DFT results

Compound	Symmetry	System	Theory	Remark	Result
cubic ordered Mg2Si0.25Sn0.75 (111) surface	Pm-3m	11.5 Å thin film	hybrid DFT (HSE06)	-	calculated band gap 0.64 eV
tetragonal LaPdMnGe2	I-4m2	-	DFT (PBEsol)	-	density of states within about 0.4 eV of the Fermi level 0.581 states/eV per atom; spin polarisation near the Fermi level -3.39 %; largest spin moment on one atom 3.359 μB
hexagonal TiVMo2N4	P-6m2	F substituting for N (next to 3 Mo and 3 V), 1 out of 16	DFT (PBEsol)	-	density of states within about 0.4 eV of the Fermi level 0.438 states/eV per atom
rhombohedral HfS2	R-3m	two-dimensional structure, 4-layer slab	r²SCAN+D3(BJ)	-	mean electron effective mass 0.45 electron masses
orthorhombic Fe2PdNi5	Pbam	-	MACE-MPA-0 (machine-learned potential)	-	formation energy -0.07 eV per atom
orthorhombic IrRh2Co5	C2221	-	PET-OMat-S (machine-learned potential)	-	volume 12.2 Å³ per atom
tetragonal La2Pd2PAsO2	P4mm	-	hybrid DFT (HSE06)	-	density of states within about 0.4 eV of the Fermi level 0.268 states/eV per atom
hexagonal Zr2Co12P7	P-6	Te substituting for P (site 1 of 3), 1 out of 14	BEEF-vdW	doubtful: the average over energy may be far from the value at the Fermi level itself, and can even change the other way	spin polarisation near the Fermi level -4.24 %